r2SCAN+rVV10 predicts that Bi$_3$Se$_4$ in R$\bar{3}$m, rhombohedral has a DOS at the Fermi level of 0.37 per eV per atom.

HSE06 predicts that SrYAgTe$_2$S in Cmcm, orthorhombic has a calculated band-gap energy of 1.58 eV.